With r2SCAN, we obtain for Sc4IrPd3 (space group P4/mmm) a bulk resistivity at room temperature of 12.1 μΩ cm.